According to r2SCAN, the rearranged defect that replaces one Al with C in Pd$_2$Al$_3$ [P$\bar{3}$m1] has an off-site displacement of C relative to the nearest Pd site of the defect-free lattice of 1.00 angstrom.